Calculated properties

BLYP predicts that HfV2N (Cmmm, orthorhombic) has a mean atomic volume of 13.8 A^3/atom.